Calculated properties

1. Ti₃O₃N₂ (Cmcm, no. 63), valence-band holes: r²SCAN+SOC Seebeck coefficient at 600 K (doping 1e+18 per cm³) 583 μV/K, Seebeck coefficient at 600 K (doping 1e+19 per cm³) 386 μV/K, Seebeck coefficient at 600 K (doping 1e+20 per cm³) 201 μV/K, Seebeck coefficient at 600 K (doping 1e+21 per cm³) 85 μV/K